Computed values

compound; symmetry; theory; ion-clamped dielectric constant from the r2SCAN meta-GGA
thorium oxytelluride; P4/nmm; r2SCAN, on the structure from r2SCAN; 8.16